Calculated properties

GeIr₂Pb (space group P6̄m2)
functional: HISS
remark: doubtful
density of states within about 0.4 eV of the Fermi level: 0.320 states/eV per atom